Co₄Mn₂NbGe in P4/mmm, transition: Curie by PBE linear response, Monte Carlo → linear-response Curie temperature T_C 892 K
Ni₉H in I4/mmm, transition: Curie by PBE linear response, Monte Carlo → linear-response Curie temperature T_C 423 K
Ba2ReTcO6 in Fm-3m, transition: Curie by r2SCAN linear response, Monte Carlo → linear-response Curie temperature T_C 1021 K
ScFe2 in Fd-3m, transition: Curie by PBE linear response, Monte Carlo → linear-response Curie temperature T_C 686 K [measured: ScFe2 (MgZn2 type, P63/mmc): Curie temperature = 542 K (homogenised and quenched, 33.3 at.% Sc)]
AuNiMn₂Sb₂ in P-4m2, transition: Curie by PBE linear response, Monte Carlo → linear-response Curie temperature T_C 396 K
Mn₃Pr₄GeO₁₂ in P-1, transition: Curie by r2SCAN+U linear response, Monte Carlo → linear-response Curie temperature T_C 361 K
inverse spinel Fe₂MgO₄ in Imma, transition: Curie by r2SCAN linear response, Monte Carlo → linear-response Curie temperature T_C 748 K [measured: Fe2MgO4 (spinel, Fd-3m): Curie temperature = 440 °C, or 713 K (0.11 Mg on A sites)]
CrMnKSe₂ in I-4m2, transition: Curie by r2SCAN linear response, Monte Carlo → linear-response Curie temperature T_C 662 K
HfFe₅S₈ in R-3m by r2SCAN linear response, Monte Carlo → linear-response Curie temperature T_C 444 K
LiNiCr4S8 in F-43m, transition: Curie by r2SCAN linear response, Monte Carlo → linear-response Curie temperature T_C 462 K
Rh₂MnV in Fm-3m, transition: Curie by PBE linear response, Monte Carlo → linear-response Curie temperature T_C 327 K
NiO in R3m, transition: Curie by r2SCAN linear response, Monte Carlo → linear-response Curie temperature T_C 452 K